Al at the coherent Σ3 (112)[1-10] twin STGB of W (bcc), dopant on W site, 8.13 dopant atoms/nm²
functional: PBEsol + SOC + Landauer transport
remark: the same calculation in r2SCAN missed its lab check on pure metals' clean boundaries; may not be converged
impurity-induced excess boundary resistance (resistance × area): 0.69 fΩ m²
specific resistance: 1.87 fΩ m²
⟨R⟩, average electron reflection probability: 59.4 %
ballistic Landauer conductance per unit area: 0.3171 ×10¹⁵ S/m²

S in fcc Ir (at the Σ5 (001) twist GB), dopant on Ir site, 1.35 dopant atoms/nm²
functional: PBEsol + SOC + Landauer transport
remark: the same calculation in r2SCAN missed its lab check on pure metals' clean boundaries; may not be converged
impurity-induced excess boundary resistance (resistance × area): 0.075 fΩ m²
specific resistance: 0.687 fΩ m²
⟨R⟩, average electron reflection probability: 56.9 %
ballistic Landauer conductance per unit area: 0.8288 ×10¹⁵ S/m²

Ni at the Σ3 (110) twist grain boundary in bcc Mo, substituting for Mo, 4.75 solute atoms per nm²
functional: LAK + Landauer transport
remark: the same calculation in r2SCAN missed its lab check on pure metals' clean boundaries; may not be converged
impurity-induced excess boundary resistance (resistance × area): 0.008 fΩ m²
specific resistance: 0.799 fΩ m²
⟨R⟩, average electron reflection probability: 47.1 %
ballistic Landauer conductance per unit area: 0.5887 ×10¹⁵ S/m²

Ru solute at the Σ13(320)[001] symmetric tilt grain boundary of fcc Cu, dopant on Cu site, 4.34 dopant atoms/nm²
functional: PBEsol + Landauer transport
remark: the same calculation in r2SCAN missed its lab check on pure metals' clean boundaries; what a magnetic solute adds depends strongly on the functional; the functionals differ on the solute's moment; may not be converged; its magnetic state is unsure
impurity-induced excess boundary resistance (resistance × area): 0.468 fΩ m²
specific resistance: 0.584 fΩ m²
⟨R⟩, average electron reflection probability: 40.6 %
ballistic Landauer conductance per unit area: 0.6950 ×10¹⁵ S/m²

Zn solute at the fcc Rh Σ3 (112)[1-10] STGB, dopant on Rh site, 1.41 dopant atoms/nm²
functional: PBEsol + Landauer transport
remark: the same calculation in r2SCAN missed its lab check on pure metals' clean boundaries; may not be converged
impurity-induced excess boundary resistance (resistance × area): 0.050 fΩ m²
specific resistance: 0.436 fΩ m²
⟨R⟩, average electron reflection probability: 50.0 %
ballistic Landauer conductance per unit area: 1.147 ×10¹⁵ S/m²

Ni substituting for Ru at the Σ9 (221)[1-10] symmetric tilt grain boundary in CsCl-type RuAl, 1.25 solute atoms per nm²
functional: PBEsol + Landauer transport
remark: the same calculation in r2SCAN missed its lab check on pure metals' clean boundaries; the solute hardly binds there; the solute's site lies off the boundary plane; may not be converged
impurity-induced excess boundary resistance (resistance × area): 0.11 fΩ m²
specific resistance: 0.929 fΩ m²
⟨R⟩, average electron reflection probability: 56.2 %
ballistic Landauer conductance per unit area: 0.6044 ×10¹⁵ S/m²

substitutional Cu on the Ni site at the Σ7(321)[-111] symmetric tilt grain boundary in CsCl-type NiAl, with 3.26 solute atoms per square nanometre
functional: r2SCAN + Landauer transport
remark: this method missed its lab check on pure metals' clean boundaries; may not be converged
impurity-induced excess boundary resistance (resistance × area): 0.004 fΩ m²
specific resistance: 0.744 fΩ m²
⟨R⟩, average electron reflection probability: 43.8 %
ballistic Landauer conductance per unit area: 0.5884 ×10¹⁵ S/m²

Sn at the symmetric tilt GB in hcp Ru with boundary plane (11-24) and tilt axis [1-100], dopant on Ru site, 3.1 dopant atoms/nm²
functional: PBEsol + Landauer transport
remark: the same calculation in r2SCAN missed its lab check on pure metals' clean boundaries; may not be converged
impurity-induced excess boundary resistance (resistance × area): 0.016 fΩ m²
specific resistance: 0.758 fΩ m²
⟨R⟩, average electron reflection probability: 57.0 %
ballistic Landauer conductance per unit area: 0.7527 ×10¹⁵ S/m²

Co substituting for Ti at the (101) twin boundary in C54 TiSi2, 2.49 solute atoms per nm², with a the shortest axis and c the longest
functional: PBEsol + Landauer transport
remark: the same calculation in r2SCAN missed its lab check on pure metals' clean boundaries; may not be converged
impurity-induced excess boundary resistance (resistance × area): 1.56 fΩ m²
specific resistance: 2.53 fΩ m²
⟨R⟩, average electron reflection probability: 61.9 %
ballistic Landauer conductance per unit area: 0.2447 ×10¹⁵ S/m²